Calculated properties

InGaZnO4 in a low-density amorphous state at 5.53 g/cm³, In atom (neighbours O at 2.08, 2.12, 2.15, 2.22 and 2.31 Å; H at 1.91 Å; nearest metal Zn at 3.12 Å; 1.91 Å from the defect) at an O vacancy holding two H (charge +2; as one H on metal and a hydroxyl; the missing O was bonded to 4 In; nearest metals In at 2.3 Å, In at 2.3 Å, In at 2.3 Å, In at 2.6 Å and Ga at 3.6 Å)
functional: LAK ΔSCF on r2SCAN geometries
remark: not checked against measurements; a learned potential made the glass; without the cell's charged background, about 0.2 eV higher per unit of positive charge
indium 3d core-level binding energy minus its mean value in the film without defects: 0.23 eV